DFT results

HSE06 gives the (110) surface plane of Ni1 P4 Si3 (I-42m) (terminated by Si2P2 over NiSiP2, from the bulk band edges) an E_vac − E_VBM of 5.1 eV.